DFT results

formula; system; method; remark; mean bond length of oxygen with 4 cation neighbours on the face of higher vacuum level E_vac [Å]; ⟨q_Bader⟩ of O bound to 4 cations at the higher-E_vac surface [e]; mean bond distance of OH bridging 2 cations on the side with the higher vacuum level [Å]; average Bader charge of OH bonded to 2 cations on the surface with the higher vacuum level [e]
unsupported 5-cation-layer ZrO2 (111) slab cleaved from the centrosymmetric orthorhombic Pbcn phase; indexed with a = 5.0 Å, b = 5.6 Å, c = 5.2 Å, coverage of 1 HF per 48 Å² on each surface; r²SCAN+rVV10; "not checked against measurements; the Pbcn crystal isn't quite a minimum; it may have no barrier to the lower form; sensitive to the arrangement of H; only metastable"; 2.24; -1.35; 2.19; -0.69